Simulation summary

## C4H12AgCsN2O8S4 (C2/c)
DFT-HSE06 results
calculated direct band gap: 6.00 eV
calculated E$_g$^SOC: 5.89 eV

## orthorhombic Pd$_8$SnBi$_2$ (Immm)
DFT-r2SCAN results
spectral reflectance R(λ) at 450 nm: 55 %
spectral reflectance R(λ) at 550 nm: 59 %
spectral reflectance R(λ) at 633 nm: 62 %
spectral reflectance R(λ) at 650 nm: 62 %

## orthorhombic CaIn$_6$Sn$_5$ (Immm)
DFT-r2SCAN results
average volume per atom: 26.8 A^3/atom

## orthorhombic Ni$_2$PdPt (Cmmm)
DFT-r2SCAN results
3d-projected electron count per Ni site in the occupied bands: 8.7
centre of gravity of the occupied Ni 3d states with respect to the Fermi energy: -2.03 eV
4d-projected electron count per Pd site in the occupied bands: 9.3
centre of gravity of the occupied Pd 4d states with respect to the Fermi energy: -3.23 eV
5d-projected electron count per Pt site in the occupied bands: 9.0
centre of gravity of the occupied Pt 5d states with respect to the Fermi energy: -3.66 eV

## orthorhombic C$_2$H$_2$K$_2$N$_8$O$_5$ (Pnna)
r2SCAN+rVV10 results
2p-projected electron count per N site in the occupied bands: 2.9
mean energy of the filled nitrogen 2p states measured from the valence band edge: -5.04 eV
1s-projected electron count per H site in the occupied bands: 0.4
mean energy of the filled hydrogen 1s states measured from the valence band edge: -7.41 eV

## ZnGaAl5 (P4/mmm)
DFT-r2SCAN results
remark: metallic, and in good metals electrons carry most of the heat
Pugh ratio (K/G): 3.95
speed of sound (longitudinal): 5.25 km/s
transverse elastic wave velocity v$_t$: 2.28 km/s
average acoustic velocity: 2.58 km/s
Θ$_D$: 298 K
minimum lattice thermal conductivity κ$_{min}$: 0.82 W m⁻¹ K⁻¹

## orthorhombic Sc$_6$Rh$_2$Pd (Fmmm)
DFT-r2SCAN results
μ_Rh: 0.12 Bohr magnetons
μ_Pd: 0.09 Bohr magnetons

## monoclinic CoSi (C2/m)
DFT-r2SCAN results
average Bader volume per Co atom: 11.1 Å3
average Bader volume per Si atom: 10.1 Å3

## tetragonal Cs$_2$CuF$_6$ (I4/mmm)
r2SCAN shifted to the HSE06 gap results
refractive index for 589 nm light polarised normal to the c axis: 1.77
refractive index along the c axis at 589 nm: 1.88

## hexagonal Ta$_4$ZnGaC$_2$ (P-6m2)
DFT-r2SCAN results
11 component of the elastic stiffness tensor in Voigt notation: 355 GPa
12 component of the elastic stiffness tensor in Voigt notation: 127 GPa
13 component of the elastic stiffness tensor in Voigt notation: 136 GPa
33 component of the elastic stiffness tensor in Voigt notation: 304 GPa
44 component of the elastic stiffness tensor in Voigt notation: 129 GPa

## monoclinic Y$_6$Ni$_2$N (P2$_1$/c)
DFT-r2SCAN results
net magnetization: 0.00 Bohr magnetons per atom

## tetragonal In$_5$GaSn$_4$ (P4/mmm)
DFT-r2SCAN results
Drude plasma energy ħΩ_p: 9.53 eV
root-mean-square Fermi velocity: 13.6 ×10⁵ m/s
ρλ: 7.66 ×10⁻¹⁶ Ω m²
smallest principal plasma frequency: 9.17 eV
largest principal plasma frequency: 10.19 eV
resistivity–mean free path product along the best axis: 6.85 ×10⁻¹⁶ Ω m²

## MnP-type PdSi (Pnma)
DFT-r2SCAN results
imaginary part of the interband dielectric function at 3 eV: 15
imaginary part of the interband dielectric function at 5 eV: 9.6

## trigonal YAgMnCl$_6$ (P-31c)
r2SCAN+U+rVV10 results
average volume per atom: 24.7 A^3/atom

## Au₂CeLa₂Si₄Zn₂ (Immm, no. 71)
DFT-r2SCAN results
magnitude of the Zn quadrupole coupling constant: 10.9 MHz
highest ν$_{NQR}$(Zn): 3.28 MHz

## monoclinic AuInS$_2$ (P2$_1$)
DFT-HSE06 results
calculated direct band gap: 1.61 eV
calculated E$_g$^SOC: 1.49 eV
calculated SOC-corrected minimum direct gap: 1.49 eV